Calculated properties

Crystal	Symmetry	Method	Bulk modulus [GPa]
WV2C2	R-3m	SevenNet-0 (machine-learned potential)	192
B2 Ni1 Y1	Amm2	DFT-PBEsol	138
Al2 As2 In3 N3	R3m	PET-OMat-S (machine-learned potential)	83
Ta2WRu	F-43m	DFT-r2SCAN	263